The band of the bend of NH bonded to two Si (3 modes per cell) at the reacting site before the step N-H* + HfCl4 → N-HfCl3* + HCl on β-Si<sub>3</sub>N<sub>4</sub>(0001) functionalized with NH<sub>2</sub> at 6.0/nm² and NH at 6.0/nm² (A<sub>cell</sub> = 1.5 nm²) was studied in rev-vdW-DF2 (remark: such values missed their lab check in r2SCAN+rVV10), where its harmonic wavenumber (intensity-weighted mean) equals 1190 cm-1.
Within r2SCAN+rVV10, the band of the Si-O stretch of OH bonded to Hf and Si (mixed with the Hf-O stretch of O bonded to Hf and La; one mode per cell) at the reacting site after the step La-O-H* + HfCl4 → La-O-HfCl3* + HCl (earlier: LaCp3 binds at O-H and loses Cp as CpH, then H2O replaces the grafted group's Cp with OH, releasing CpH (twice)) on alpha-cristobalite SiO<sub>2</sub> (101) surface carrying 4.9 × 10¹⁴ single silanols/cm² (A<sub>cell</sub> = 1.6 nm²) (remark: such values missed their lab check in r2SCAN+rVV10; the product may have lower forms) is found to have a harmonic wavenumber of 832 cm-1.
The band of the Si-O stretch of O bonded to three Al and Si (mixed with the symmetric Al-O stretch of O bonded to three Al and Si; one mode per cell) at the reacting site after the step SiMe3Cl → SiMe3* + Cl* on clean alpha-Al<sub>2</sub>O<sub>3</sub> (0001) (A<sub>cell</sub> = 1.4 nm²) was studied in rev-vdW-DF2 (remark: such values missed their lab check in r2SCAN+rVV10; other bonds also changed, which the equation doesn't show; the product may have lower forms), where its harmonic wavenumber equals 738 cm-1.
The band of the symmetric C-H stretch of CH3 bonded to two Zn (one mode per cell) at the reacting site after the step AlMe2* → AlMe* + Me* (earlier: AlMe3 monomer dissociates at its bond to Me) on bare amorphous InGaZnO4 (1.2 nm² cell) was studied in PBEsol (remark: such values missed their lab check in r2SCAN+rVV10; one small patch, and a learned potential made the glass; the product may have lower forms), where its harmonic wavenumber equals 2909 cm-1.
A nearest-neighbor O<sub>S</sub>–N<sub>S</sub> pair in molybdenite (molybdenum(IV) sulfide) (space group P6<sub>3</sub>/mmc, no. 194) (2H polytype, at the measured lattice, charge -1, C3v symmetry, local vibrational mode: the highest of 3, shared by the defect's N and O) was studied in RPBE, where its harmonic wavenumber equals 666 cm-1.
The band of the Hf-O stretch of O bonded to Hf and Si (mixed with the antisymmetric Hf-O stretch of O bonded to three Hf and Si; one mode per cell) at the reacting site after the step O-H* + Si2Cl6 → O-Si(SiCl3)Cl2* + HCl (SiCl3 = trichlorosilyl) on hydroxylated monoclinic HfO<sub>2</sub>(-111) slab carrying 2.3 bridging and 2.3 terminal OH groups per square nanometer (A<sub>cell</sub> = 1.3 nm²) was studied in r2SCAN+rVV10 (remark: such values missed their lab check in r2SCAN+rVV10; the product may have lower forms), where its harmonic wavenumber equals 619 cm-1 and its harmonic wavenumber with D in place of H equals 621 cm-1.
Within PBEsol, the band of the antisymmetric Si-C stretch of CH3 bonded to Si (mixed with the rock of CH3 bonded to Si; one mode per cell) at the reacting site after the step O-H* + SiMe3(NMe2) → O-SiMe3* + HNMe2 on (2×1)-reconstructed Ge(100) surface with each dimer capped by one OH and one H and all OH on the same side of the row (A<sub>cell</sub> = 1.3 nm²) (remark: the product may have lower forms) is found to have a harmonic wavenumber of 668 cm-1.
C on Si's site next to interstitial H in 3C-SiC (space group F-43m) (3C polytype, charge 0, C3v symmetry, local vibrational mode: the 4th highest of 5, mostly of atoms other than the defect's H and C, in a phonon gap) was studied in r2SCAN (remark: its lab check passed, but had no case like this), where its harmonic wavenumber equals 700 cm-1.
Within PBEsol, the band of the Si-O stretch of OH bonded to Si (one mode per cell) on OH-terminated Si(111) (one OH per surface Si atom) (A<sub>cell</sub> = 1.2 nm²) (remark: an idealized termination) is found to have a harmonic wavenumber of 837 cm-1.